{"compound": "Ge4Sn2STe5", "space_group": "Cm", "method": "HSE", "remark": "doubtful: the cells may differ in a second way, such as a distortion that only some of them made, so their differences needn't come from the stated change", "electron effective mass m* [m₀]": 0.16}
{"compound": "Cs2Ga2As2O", "space_group": "C2/m", "method": "DFT-LDA", "electron effective mass m* [m₀]": 0.27}
{"compound": "TlAlPo2", "space_group": "I4/mcm", "method": "SCAN+rVV10", "electron effective mass m* [m₀]": 0.29}
{"compound": "Ag2BiSbSe4", "space_group": "Imma", "method": "r²SCAN", "remark": "doubtful", "electron effective mass m* [m₀]": 0.20}
{"compound": "MgCdSSe", "space_group": "Pm", "method": "GGA-PBEsol", "electron effective mass m* [m₀]": 0.16}
{"compound": "LuOBr (lutetium oxybromide)", "space_group": "R-3m", "system": "two-dimensional structure, 1 layer thick", "method": "r²SCAN+D4", "electron effective mass m* [m₀]": 0.90}
{"compound": "tin sulfide Sn5S6", "space_group": "C2/m", "method": "r²SCAN", "electron effective mass m* [m₀]": 0.55}
{"compound": "barium tin telluride BaSn2Te3", "space_group": "Pmc21", "method": "r²SCAN+SOC", "electron effective mass m* [m₀]": 0.24}